Computed values

CePtIn (space group P-62m); TM; electronic DOS in a window of about ±0.2 eV centered on the Fermi energy: 2.051 states/eV per atom
Hf2Ni4ZnIn, (10-10) film, about 7 Å thick; r²SCAN; electronic DOS in a window of about ±0.2 eV centered on the Fermi energy: 0.529 states/eV per atom
UAs2 (space group Pnma), (010) surface plane, d_slab = 5.7 Å; GGA-PBEsol; electronic DOS in a window of about ±0.2 eV centered on the Fermi energy: 1.985 states/eV per atom; electron spin polarization in an energy window around EF: 97.14 %; largest single-site spin moment (m_max): 1.424 Bohr magnetons
NiAg2Zn5 (space group I4/mmm); GGA-PBEsol; electronic DOS in a window of about ±0.2 eV centered on the Fermi energy: 0.287 states/eV per atom; Voigt–Reuss–Hill shear modulus: 29.25 GPa; VRH Young's modulus: 81.32 GPa; C11: 174.7 GPa; C12: 76.38 GPa; C13: 121.3 GPa
Ag2In (space group Cmcm), (001) surface plane, d_slab = 7.2 Å; HSE (remark: doubtful); electronic DOS in a window of about ±0.2 eV centered on the Fermi energy: 0.431 states/eV per atom
Ba4CuZn (space group P4/mmm), (110) surface plane, d_slab = 11.3 Å; GGA-PBEsol; electronic DOS in a window of about ±0.2 eV centered on the Fermi energy: 1.029 states/eV per atom
TaMo (space group I4/mmm), (110) surface plane, d_slab = 14.4 Å; BEEF-vdW; electronic DOS in a window of about ±0.2 eV centered on the Fermi energy: 0.919 states/eV per atom
Sc4AgZn5 (space group P4/mmm); HSE; electronic DOS in a window of about ±0.2 eV centered on the Fermi energy: 0.432 states/eV per atom
Sc3PtGa2Al3 (space group P-62m); v2-sregTM; electronic DOS in a window of about ±0.2 eV centered on the Fermi energy: 0.267 states/eV per atom
Nb2W8Mo (space group C2/m), (001) surface plane, d_slab = 13.7 Å; r²SCAN+SOC; electronic DOS in a window of about ±0.2 eV centered on the Fermi energy: 0.656 states/eV per atom
WFe2Al (space group P4/mmm), (110) surface plane, d_slab = 8.1 Å; BLYP; electronic DOS in a window of about ±0.2 eV centered on the Fermi energy: 0.686 states/eV per atom
TaCrGaC (space group P-3m1); HSE; electronic DOS in a window of about ±0.2 eV centered on the Fermi energy: 0.293 states/eV per atom